Compound	Symmetry	System	Functional	Mean radial shift ⟨Δr⟩ of the defect's first neighbours (negative if inward) [Å]	Largest displacement magnitude among host-lattice atoms [Å]
orthorhombic MoNi2Pt	Pnma, #62	neutral nickel vacancy (V_Ni) (site 1 of 2), 32-atom host supercell	r²SCAN	-0.025	0.042
rhombohedral CdHg2S4Zn	R3m, #160	neutral sulfur vacancy (V_S) (next to 1 Hg and 3 Zn), 32-atom host supercell	r²SCAN	-0.124	1.701
monoclinic AlGa4In3Sb8	Cm, #8	neutral antimony-on-indium antisite (Sb_In) (site 1 of 3), 48-atom host supercell	r²SCAN	0.125	0.258
cubic CuNiTe	F-43m, #216	neutral tellurium vacancy (V_Te), 24-atom host supercell	r²SCAN	0.080	0.095